First-principles data

1. tetragonal (P42/nmc) ZrO2 with Al on 6.25% of the cation sites and compensating vacancies on 1.56% of the O sites, clamped to the polar phase's (111) plane at +3% biaxial strain, in its own lowest orientation, one quasi-random Zr30Al2O63 cell: r²SCAN+rVV10 (remark: the tetragonal cell is distorted, and is tetragonal only on average) volume per cation site 34.27 Å³, mean in-plane stress (positive if tensile) 3.9 GPa